Calculated properties

We ran SCAN0 on ZnTaNbN4 [No. 74] and found that its calculated band gap is 1.74 eV.
When Cd incorporated on the In sublattice in Zr5In [No. 189] (site fraction 1/6) is calculated with r²SCAN+SOC, the substitution energy is 0.77 eV.